r2SCAN run on cubic Ga8SbAs7 (F-43m) finished: shear modulus = 45 GPa, Young's modulus = 111 GPa
r2SCAN run on orthorhombic CaCoC2 (Amm2), neutral C-site vacancy (V_C), C-rich growth conditions finished: defect formation energy = 1.42 eV
r²SCAN+rVV10 run on tetragonal SrCaSb (I4/mmm) finished: bulk modulus = 36 GPa
r2SCAN run on Nb2RuIr3 (Cmmm) finished: density = 15.78 g/cm³, energy above competing phases = -33 meV/atom, cohesive energy = 7.35 eV/atom, states at Fermi level = 0.41 per eV per atom